Calculated properties

With LDA, we obtain for tetragonal MoWFe2Ga4Ge4 (No. 121) (remark: doubtful: the cell and its end members may not have kept one structure) an energy of mixing from MoFeGa2Ge2 and WFeGa2Ge2 in the P-4m2 structure of -1.519 meV/atom.